| Crystal | Symmetry | Case | Method | Remark | Result |
|---|---|---|---|---|---|
| vacuum-separated ZrO₂ (001) slab containing 6 cation planes and constructed from the tetragonal structure (space group P42/nmc) | - | hkl in the 3.6 × 3.6 × 5.2 Å cell setting, O → 2 F substitution at a coverage of 2 per 26 Å² on each surface | r2SCAN+rVV10 | not checked against measurements; it may have no barrier to the lower form; only metastable | ECoN in cation layer 1 (numbered from the side with the higher vacuum level) 6.5; ECoN in cation layer 2 (numbered from the side with the higher vacuum level) 7.3; ECoN in cation layer 3 (numbered from the side with the higher vacuum level) 6.9; ECoN in cation layer 4 (numbered from the side with the higher vacuum level) 7.4; ECoN in cation layer 5 (numbered from the side with the higher vacuum level) 7.0; ECoN in cation layer 6 (numbered from the side with the higher vacuum level) 6.5 |
| 5-atom Mo nucleus on an Ir(111) substrate | - | no chemical reaction with the support | RPBE | the same calculation in r2SCAN+rVV10 missed its lab check | energy of the heaped or upright form less the flat-lying form 1.15 eV |
| bare amorphous HfO2 | - | etch step Br2(g) → Br (on 1 Hf) + Br (on 2 Hf and 1 O) (Br2 breaking its Br-Br bond), 1.19 nm² cell | ωB97M-V//r2SCAN+rVV10 | not checked against measurements; one patch of a glass that a learned potential made | reaction energy with the separated reactants as the zero of energy -1.19 eV |
| gas-phase reaction InCl2(StBu) → InCl2(SH) + Me2C=CH2 | - | - | ωB97M-V//PBE0-D3(BJ) | not checked against measurements | ΔH‡_298K for a single step 200.2 kJ/mol; Gibbs free energy of activation at 298 K and 1 bar (one step) 192 kJ/mol; Gibbs free energy of activation at 500 K and 1 bar (one step) 188 kJ/mol; Gibbs free energy of activation at 700 K and 1 bar (one step) 184 kJ/mol |
| N dangling bond (backed by three Ga) with added H near the interface of Al2O3 on GaN(0001) | - | in the GaN, 1.3 Å away from interface 2 with Al₂O₃, nitrogen face (0001̄) | DFT-HSE06 | one site in one model; a lower structure may be missing; not checked against measurements | energy gain on capture of a free H atom (positive if bound) without change of the charge state 0 4.85 eV; binding energy relative to an isolated H atom (positive if bound) with the Fermi level at the valence band maximum of GaN 4.85 eV; energy released on binding a free H atom with the Fermi level in the middle of the GaN band gap 4.73 eV; binding energy relative to an isolated H atom with the Fermi level at the conduction band minimum of GaN (positive = bound) 3.12 eV |
| hcp Ru | - | Ag_Ru–V_Ru center, at the global minimum of its migration energy profile | DFT-r2SCAN | a rival form or path lies close; the same calculation in PBEsol missed its lab check | trace of the relaxation volume tensor -0.9 Å³ |
| bare Mo(110) | - | reaction Mo(CO)6 → Mo(CO)6* (between the inhibitors) at a full inhibitor layer of (dimethylamino)trimethylsilane (bound by SiMe3(NMe2) → SiC5H14N* + ½ H2; 2.0 per nm²), 1.54 nm² cell | rev-vdW-DF2//r2SCAN+rVV10 | not checked against measurements; other bonds change too; the inhibitors move aside, over an unknown barrier | reaction energy from the separated reactants to the adsorbed products -3.09 eV |
| amorphous In-Ga-Zn-O (In:Ga:Zn = 5:1:3) | - | Ga atom (neighbours O at 1.77, 1.86, 1.87 and 1.88 Å; nearest metal Zn at 3.03 Å), defect-free, melt-quenched sample 2 | r2SCAN ΔSCF | not checked against measurements; a learned potential made the glass | EB(Ga 2p) − ⟨EB(Ga 2p, defect-free film)⟩ -0.02 eV |
| AlCl₃ adsorbed on silanol-terminated α-quartz SiO₂(0001), 9.7 geminal Si–OH nm⁻² | - | molecularly adsorbed at 0.70 per nm² | r2SCAN+rVV10 | this method missed its lab check | adsorption energy E_ads, with ½ E(Al₂Cl₆) as the adsorbate reference -0.95 eV |
| a-Ga₂O₃ | - | O atom (bonded to 3 Ga; 2.46 Å from the defect) at an O vacancy (charge +2; the missing O was bonded to 3 Ga; nearest metals Ga at 2.1 Å, Ga at 2.4 Å, Ga at 3.0 Å, Ga at 3.2 Å and Ga at 3.5 Å) | DFT-r2SCAN | not checked against measurements; a learned potential made the glass; the structure isn't a minimum in HSE06; includes a lasting rearrangement of the glass; without the cell's charged background, about 0.2 eV higher per unit of positive charge; with the core hole its sign may differ | initial-state chemical shift of the O 1s binding energy from its mean in the defect-free film 0.29 eV; initial-state ΔBE(O 1s) vs. the same atom without the defect 0.00 eV |
| one K adatom on a free-standing one-layer h-BN sheet with a single B vacancy whose 3 rim atoms are O in place of the host atoms | - | - | r2SCAN+rVV10 | not checked against measurements | through-sheet diffusion barrier from where the atom lands 6.26 eV |
| amorphous Al₂O₃ with an unpassivated surface | - | reaction AlCl3(PMe3)2* + 3 H* (on O) → Al vacancy holding 3 H + AlCl3(PMe3)2(g) at a top Al atom (originally bonded to 3 O), 1.11 nm² surface cell | rev-vdW-DF2//r2SCAN+rVV10 | not checked against measurements; a state may be metastable; one patch of a glass that a learned potential made | etch product desorption energy 1.44 eV |
| beta-Si3N4 | P63/m | Zn on Si's site, charge -2, no free-carrier scattering, averaged over directions | PBEsol (partly with r2SCAN force constants) + T-matrix and Boltzmann transport | the same calculation in r2SCAN missed its lab check on dopants that give free carriers; the defect's scattering is probably a little low; may not be converged in the phonon mesh; this method makes the pure crystal's conductivity far too high; a defect's relative effect may be much too large | defect concentration at which κ_latt(300 K) is 10% below its defect-free value 3.5e+18 cm⁻³; defect concentration at which κ_latt(300 K) is 50% below its defect-free value 5.4e+19 cm⁻³ |
| Al2O3 on Al0.25Ga0.75N(0001) | - | O atom (bonded to 3 Al at 1.82 to 1.95 Å; 5.2 Å from the defect's centre; 3.3 Å into the amorphous Al2O3 from the interface at the Ga face (0001) of Al0.25Ga0.75N) at an O vacancy (charge +2; 4.8 Å into the amorphous Al2O3 from the interface at the Ga face (0001) of Al0.25Ga0.75N) in a stack | HSE06 ΔSCF | atoms' shifts narrowly missed their lab check; one small model of the interface; the glass has partly ordered; includes a wider rearrangement of the stack | oxygen 1s binding energy minus its average over the interior of the amorphous Al₂O₃ lacking the defect 0.95 eV |
| gaseous PMe2(SMe)⁺ | - | doublet, cation of: (methanethiolato)dimethylphosphine | ωB97X-D3(BJ) | - | P Hirshfeld charge 0.36 e; Hirshfeld charge q(CH3) of each methyl ligand 0.16 e; Hirshfeld charge on the methanethiolato ligand 0.31 e; Hirshfeld ρs(P) 0.55; Hirshfeld spin population ρ_spin of each coordinated methyl group 0.09; Hirshfeld spin population on the methanethiolato ligand 0.29 |
| bare C54-TiSi2(001) | - | reaction [C2H6N]* + Ru(tmm)(CO)3 → [C2H6N]Ru(tmm)(CO)2* + CO (Ru(tmm)(CO)3 = tricarbonyl(trimethylenemethane)ruthenium) at a full inhibitor layer of bis(dimethylamino)dimethylsilane (bound by SiMe2(NMe2)2 → SiC4H12N* + C2H6N*; 1.3 per nm²), 1.57 nm² cell, gas at 10 Pa | transition-state theory on optB88-vdW//r2SCAN+rVV10 | not checked against measurements; a higher saddle may lie on the way; from a constrained structure, not a true saddle; the constraint may raise the top; the slab has a lower form; the true top may be higher; with estimated vibrations | Arrhenius activation energy for reaction from the adsorbed state (250 °C) 3.53 eV; lg(k/s⁻¹) for the reaction starting from the adsorbed state, 250 °C -20.9; log10 of the reaction probability at 250 °C -29.7 |
| HfO₂ (polar orthorhombic Pca2₁) doped with Sc on 6.25% of the cation sublattice and charge-balanced by vacancies on 1.56% of O sites | - | one Hf₃₀Sc₂O₆₃ quasi-random supercell as a single-domain (111) film, equibiaxial strain of +2%, Voigt axes set with 1 on the long axis and 3 on the polarization vector counted from the fluorite structure | r2SCAN+rVV10 | - | e33 (clamped-ion) 0.57 C/m²; internal-strain term of e33 -1.81 C/m²; C33 at fixed internal atomic coordinates 431 GPa |
| cassiterite (SnO₂) | - | point defect Oᵢ, charge 0, atom: O with 3 Sn at 2.05 to 2.10 Å and 1 O at 2.56 Å, 2.6 Å from the defect | DFT-r2SCAN | - | ground-state Bader charge of O -1.27 e; change in O Bader charge relative to the perfect crystal 0.02 e |
| single Ti atom on freestanding monolayer 1H-WSe₂ with a V_W defect | - | - | HSE06+rVV10 on r2SCAN+rVV10 geometries | the same calculation in r2SCAN+rVV10 missed its lab check | binding energy at the most stable site, relative to the free atom (positive = bound) 11.51 eV; ΔE at the most stable site, relative to an adatom on the defect-free sheet -10.15 eV |
| MoNF₅ on Mo/N-terminated β-Mo₂N(001) | - | - | rev-vdW-DF2 | this method missed its lab check | ΔEf [Mo(s), HF(g), NH₃(g), H₂(g) reference] -5.10 eV |
| wurtzite Al0.67Sc0.33N with In on 12.5% of the cation sites | - | stress-free, one quasi-random Al26Sc16In6N48 cell | DFT-PBEsol | - | longitudinal sound velocity v33^D 7.72 km/s |
| Cl(ad) layer on Sc/Si-terminated ScSi(010) (cell edges c < a < b) | - | surface cell area 1.16 nm² | r2SCAN+rVV10//rev-vdW-DF2 | not checked against measurements; the program warned about an electronic state | mean formation energy per adsorbate at 0.9 per nm², against Cl₂(g) -3.65 eV; mean formation energy per adsorbate at 3.4 per nm², against Cl₂(g) -3.59 eV; mean formation energy per adsorbate at 5.2 per nm², against Cl₂(g) -3.41 eV; mean formation energy per adsorbate at 6.9 per nm², against Cl₂(g) -3.29 eV; mean formation energy per adsorbate at 7.7 per nm², against Cl₂(g) -3.11 eV |
| gas-phase reaction AlMe2(nPr) → AlMe2 + nPr | - | - | PBE0-D3(BJ) | - | Al-L bond length in the reactant (L = leaving ligand, bound through C) 1.968 Å; cumulative Wiberg-Mayer bond order of the leaving ligand to the remaining fragment 0.81; k_rel (relaxed force constant) of the bond undergoing dissociation 215 N/m; q_Bader(leaving ligand) in the reactant -0.76 e; electronic dissociation energy with fragments kept at their geometries in the reactant 360 kJ/mol |
| the reaction Co(acac)* → Co* + acac* on Al/Co-terminated CoAl(110) | - | acac: acetylacetonate | rev-vdW-DF2 | this method missed its lab check; the program warned about an electronic state; DFT didn't follow the whole path | transition-state energy relative to the adsorbed reactant 0.97 eV |
| polar orthorhombic Hf₀.₅Zr₀.₅O₂ (space group 29) with a cation-site Ti fraction of 3.12% | - | zero stress, single Zr₁₆Hf₁₅TiO₆₄ SQS cell, homogeneous polarization switching with polar and spacer layers interchanged | DFT-r2SCAN | not checked against measurements | ΔE(reversed − initial), same dopant site occupancy 0.4 meV per formula unit; c-axis spontaneous polarization, half the polarization change on switching 51.4 μC/cm2 |
| Si dangling bond back-bonded to three Si atoms near the HfO₂/Si(001) interface | - | 0.6 Å into the Si from interface 1, the upper (001) face of Si against HfO2, total charge 0, reaction: Si• + H2 → Si-H + H | r2SCAN+rVV10 | one path at one site in one model; the released atom ends up bonded, not free; the same calculation in HSE06 missed its lab check | energy change from the isolated neutral dangling bond and gaseous H₂ to the initial state 0.19 eV; transition-state energy relative to the isolated neutral dangling bond and gas-phase H₂ 1.21 eV; energy change from the isolated neutral dangling bond and gaseous H₂ to the final state 0.50 eV; reaction energy for infinitely separated reactants and products 1.35 eV |
| amorphous In-Ga-Zn-O (In:Ga:Zn = 2:3:1) | - | O atom (bonded to 1 In, 1 Ga and 1 Zn; 2.80 Å from the defect) at an O vacancy holding one H (charge +1; as H on metal; the missing O was bonded to 2 In, 1 Ga and 1 Zn; nearest metals Ga at 1.8 Å, In at 2.1 Å, Zn at 2.5 Å, In at 2.5 Å and In at 3.6 Å) | DFT-r2SCAN | such values missed their lab check; a learned potential made the glass | ¹⁷O quadrupolar coupling constant C_Q 5.02 MHz; EFG tensor asymmetry 0.69 |
| an N dangling bond (backed by two Si and one Ga) near the interface of Si3N4 on the polar faces of GaN | - | 1.5 Å into the amorphous Si3N4 from interface 1, the Ga face, (0001), of GaN against Si3N4, total charge 0, reaction: N-H → bare N + H on a nearby anion | HISS | one path at one site in one model; not checked against measurements | forward reaction barrier 0.49 eV; reverse activation energy 0.38 eV; reaction energy 0.12 eV |
| Al | Fm3̄m | point defect In_Al | r2SCAN + defect scattering theory | - | residual resistivity increase per at.% of defects, dilute limit 0.303 μΩ cm per at.% |
| CH₃CH₂CH₃* → CH₃CH₂CH₂* + H* on Al/Ni-terminated NiAl(110) | - | - | rev-vdW-DF2 | - | carbon-hydrogen distance in the activated complex (bond being broken) 1.68 Å; magnitude of the imaginary frequency at the transition state in the rigid-slab approximation 953 cm⁻¹; net Bader charge of the adsorbate at the transition state -0.26 e; ZPE correction to Ea,fwd -0.16 eV |
| reaction H2O* → OH* + H* on Si-terminated CoSi2(111) precovered with 5.4 SiCl per nm² | - | surface cell area 1.12 nm² | r2SCAN+rVV10//rev-vdW-DF2 | the same calculation in rev-vdW-DF2 missed its lab check on clean surfaces' barriers | transition-state energy relative to the adsorbed reactant 0.38 eV; Ea of the reverse step, with the products adsorbed apart as the reference 0.98 eV; transition-state destabilisation relative to the clean surface, both energies referenced to the gas (positive = less stable) -0.09 eV |
| gas-phase reaction Sr(iPr-amd)2 + H2O → Sr(OH)(iPr-amd) + HiPr-amd | - | iPr-amd: N,N'-diisopropylacetamidinato | ωB97M-V//PBE0-D3(BJ) | not checked against measurements | reaction enthalpy at 298 K 35.7 kJ/mol; Gibbs free energy of reaction at 298 K and 1 bar 19 kJ/mol; Gibbs free energy of reaction at 500 K and 1 bar 5 kJ/mol; Gibbs free energy of reaction at 700 K and 1 bar -8 kJ/mol |